{"formula": "gas-phase reaction B(OMe)3 → BH(OMe)2 + HCHO", "xc": "transition-state theory on r2SCAN-D4//PBE0-D3(BJ)", "remark": "not checked against measurements", "log10 of the HPL rate constant k∞ in s⁻¹ at 200 °C": -19.4, "log10 of the HPL rate constant k∞ in s⁻¹ at 300 °C": -13.6, "log10 of the HPL rate constant k∞ in s⁻¹ at 400 °C": -9.5}
{"formula": "the gas-phase reaction AsH2(NH2) → AsH + NH3", "xc": "transition-state theory on r2SCAN-D4//PBE0-D3(BJ)", "remark": "not checked against measurements; the products need a change of spin", "log10 of the HPL rate constant k∞ in s⁻¹ at 200 °C": -7.4, "log10 of the HPL rate constant k∞ in s⁻¹ at 300 °C": -3.7, "log10 of the HPL rate constant k∞ in s⁻¹ at 400 °C": -1.2}
{"formula": "the gas-phase reaction AlH2(NHtBu) → AlH + tBuNH2", "xc": "transition-state theory on ωB97M-V//PBE0-D3(BJ)", "remark": "not checked against measurements", "log10 of the HPL rate constant k∞ in s⁻¹ at 200 °C": -18.4, "log10 of the HPL rate constant k∞ in s⁻¹ at 300 °C": -12.8, "log10 of the HPL rate constant k∞ in s⁻¹ at 400 °C": -8.9}
{"formula": "the gas-phase reaction Ti(iBu)(NMe2)3 → TiH(NMe2)3 + Me2C=CH2", "xc": "transition-state theory on CCSD(T)//PBE0-D3(BJ)", "remark": "not checked against measurements", "log10 of the HPL rate constant k∞ in s⁻¹ at 200 °C": -2.4, "log10 of the HPL rate constant k∞ in s⁻¹ at 300 °C": 0.3, "log10 of the HPL rate constant k∞ in s⁻¹ at 400 °C": 2.2}
{"formula": "gas-phase reaction TeH(OEt) → TeH2 + MeCHO", "xc": "transition-state theory on r2SCAN-D4//PBE0-D3(BJ)", "remark": "not checked against measurements", "log10 of the HPL rate constant k∞ in s⁻¹ at 200 °C": -12.1, "log10 of the HPL rate constant k∞ in s⁻¹ at 300 °C": -7.6, "log10 of the HPL rate constant k∞ in s⁻¹ at 400 °C": -4.5}
{"formula": "gas-phase reaction BaEt2 → BaHEt + C2H4", "xc": "transition-state theory on ωB97M-V//PBE0-D3(BJ)", "remark": "not checked against measurements; the saddle lies below the separated products", "log10 of the HPL rate constant k∞ in s⁻¹ at 200 °C": 4.6, "log10 of the HPL rate constant k∞ in s⁻¹ at 300 °C": 6.2, "log10 of the HPL rate constant k∞ in s⁻¹ at 400 °C": 7.3}
{"formula": "gas-phase reaction SiH3(NEtMe) → SiH3(NHMe) + C2H4", "xc": "transition-state theory on PBE0-D3(BJ)", "remark": "not checked against measurements", "log10 of the HPL rate constant k∞ in s⁻¹ at 200 °C": -18.3, "log10 of the HPL rate constant k∞ in s⁻¹ at 300 °C": -12.8, "log10 of the HPL rate constant k∞ in s⁻¹ at 400 °C": -8.9}
{"formula": "gas-phase reaction Hf(MeCp)(NMe2)3 → Hf(MeCp)H(NMe2)2 + MeN=CH2", "xc": "transition-state theory on ωB97M-V//PBE0-D3(BJ)", "remark": "not checked against measurements", "log10 of the HPL rate constant k∞ in s⁻¹ at 200 °C": -8.9, "log10 of the HPL rate constant k∞ in s⁻¹ at 300 °C": -5.1, "log10 of the HPL rate constant k∞ in s⁻¹ at 400 °C": -2.5}
{"formula": "gas-phase reaction Ga(NEt2)3 → Ga(NHEt)(NEt2)2 + C2H4", "xc": "transition-state theory on ωB97M-V//PBE0-D3(BJ)", "remark": "not checked against measurements", "log10 of the HPL rate constant k∞ in s⁻¹ at 200 °C": -16.7, "log10 of the HPL rate constant k∞ in s⁻¹ at 300 °C": -11.5, "log10 of the HPL rate constant k∞ in s⁻¹ at 400 °C": -7.7}
{"formula": "gas-phase reaction InCl2(OEt) → InHCl2 + MeCHO", "xc": "transition-state theory on CCSD(T)//PBE0-D3(BJ)", "remark": "not checked against measurements", "log10 of the HPL rate constant k∞ in s⁻¹ at 200 °C": -0.7, "log10 of the HPL rate constant k∞ in s⁻¹ at 300 °C": 1.7, "log10 of the HPL rate constant k∞ in s⁻¹ at 400 °C": 3.5}
{"formula": "the gas-phase reaction Hf(NMe2)3(StBu) → Hf(NMe2)3(SH) + Me2C=CH2", "xc": "transition-state theory on CCSD(T)//PBE0-D3(BJ)", "remark": "not checked against measurements", "log10 of the HPL rate constant k∞ in s⁻¹ at 200 °C": -11.3, "log10 of the HPL rate constant k∞ in s⁻¹ at 300 °C": -6.8, "log10 of the HPL rate constant k∞ in s⁻¹ at 400 °C": -3.6}
{"formula": "gas-phase reaction As(NHtBu)3 → As(NH2)(NHtBu)2 + Me2C=CH2", "xc": "transition-state theory on PBE0-D3(BJ)", "remark": "not checked against measurements", "log10 of the HPL rate constant k∞ in s⁻¹ at 200 °C": -16.6, "log10 of the HPL rate constant k∞ in s⁻¹ at 300 °C": -11.3, "log10 of the HPL rate constant k∞ in s⁻¹ at 400 °C": -7.6}
{"formula": "gas-phase reaction P(NEtMe)3 → P(NHMe)(NEtMe)2 + C2H4", "xc": "transition-state theory on ωB97M-V//PBE0-D3(BJ)", "remark": "not checked against measurements", "log10 of the HPL rate constant k∞ in s⁻¹ at 200 °C": -17.3, "log10 of the HPL rate constant k∞ in s⁻¹ at 300 °C": -12.0, "log10 of the HPL rate constant k∞ in s⁻¹ at 400 °C": -8.2}
{"formula": "gas-phase reaction SnH3(NMe2) → SnH4 + MeN=CH2", "xc": "transition-state theory on ωB97M-V//PBE0-D3(BJ)", "remark": "not checked against measurements", "log10 of the HPL rate constant k∞ in s⁻¹ at 200 °C": -16.2, "log10 of the HPL rate constant k∞ in s⁻¹ at 300 °C": -11.0, "log10 of the HPL rate constant k∞ in s⁻¹ at 400 °C": -7.4}
{"formula": "gas-phase reaction Hf(NEt2)4 → Hf(NHEt)(NEt2)3 + C2H4", "xc": "transition-state theory on ωB97M-V//PBE0-D3(BJ)", "remark": "not checked against measurements", "log10 of the HPL rate constant k∞ in s⁻¹ at 200 °C": -16.8, "log10 of the HPL rate constant k∞ in s⁻¹ at 300 °C": -11.6, "log10 of the HPL rate constant k∞ in s⁻¹ at 400 °C": -7.9}
{"formula": "the gas-phase reaction Ge(OtBu)2 → Ge(OH)(OtBu) + Me2C=CH2", "xc": "transition-state theory on ωB97M(2)//PBE0-D3(BJ)", "remark": "not checked against measurements", "log10 of the HPL rate constant k∞ in s⁻¹ at 200 °C": -12.3, "log10 of the HPL rate constant k∞ in s⁻¹ at 300 °C": -7.7, "log10 of the HPL rate constant k∞ in s⁻¹ at 400 °C": -4.5}